crystal	symmetry	case	functional	result
CSi3	P-4m2, tetragonal	neutral Si vacancy defect (next to 4 Si), 32-atom simulation cell	GGA-PBEsol	mean outward shift of the defect site's first shell of neighbours -0.247 Å; largest shift of a host atom 0.435 Å
HgInAlO4	R3m	(11-20) surface, 6.7 Å film	PBEsol+D3(BJ)	ionization potential 5.98 eV